Formula  Symmetry  Case  Method  Remark  Result
MgNiRh₂  I-4m2, no. 119  (100) surface, 7.5 Å thick film  r2SCAN+rVV10  -  surface energy σ 2.16 J/m2
Ba₂LaO₆Zr  C2/m, no. 12  V_Ba⁰, 30-atom simulation cell, with respect to the elemental phases  DFT (r2SCAN)  doubtful: a reported test of magnetic order or of stability may not show what is said of it  formation enthalpy 7.49 eV
CoTa  Cmcm, no. 63  (010) surface, 12.4 Å thick film  r2SCAN+rVV10  -  WF 3.98 eV
AgBa₂In₇  P-4m2, no. 115  -  HSEsol  -  mean density of states in a window of roughly ±0.4 eV centred on EF 0.326 states/eV per atom
ordered Hg₀.₅Zn₀.₅Se  Pmn2₁, no. 31  -  PBEsol+D3(BJ)  -  ΔHf -0.32 eV/atom
Ir4Co  I4/m  -  DFT (PBEsol)  -  single-crystal elastic constant C13 232.2 GPa; single-crystal elastic constant C33 524.7 GPa; single-crystal elastic constant C44 254.4 GPa; largest single-site spin moment (m_max) 1.129 μ_B; isotropic Poisson ratio (VRH) 0.243; polycrystalline longitudinal sound velocity 5.494 km/s
GeRh₃Y₂  R-3m, no. 166  La_Y, 1 out of 8  hybrid DFT (HSE06)  -  ΔE_sub 0.29 eV
IInTe  C2/m, no. 12  S_I, 1 out of 12  r2SCANh  -  theoretical widest band gap in the vicinity of the Fermi level 1.106 eV; theoretical energy separation between the highest filled and lowest empty states 0.867 eV; total spin moment ms of the cell 1 μ_B; largest single-site spin moment (m_max) 0.538 μ_B
CGaMnTi  P6₃mc, no. 186  (10-10) surface, 10.2 Å thick film  DFT (PBEsol)  -  mean density of states in a window of roughly ±0.2 eV centred on EF 0.612 states/eV per atom; spin polarisation of the electronic states near the Fermi level -18.41 %
CdHg₄STe₄  Imm2, no. 44  -  DFT (PBEsol)  -  cell volume per atom 32.4 A^3/atom
Co₂Fe₂Ni  R3m, no. 160  (11-20) surface, 3.7 Å thick film  DFT (r2SCAN)  -  mean density of states in a window of roughly ±0.2 eV centred on EF 0.738 states/eV per atom; spin polarisation of the electronic states near the Fermi level -62.20 %; largest single-site spin moment (m_max) 3.205 μ_B
Al₃La₃PdSi₂  P31m, no. 157  Cu_Si, 1 out of 12  hybrid DFT (HSE06)  -  mean density of states in a window of roughly ±0.4 eV centred on EF 0.370 states/eV per atom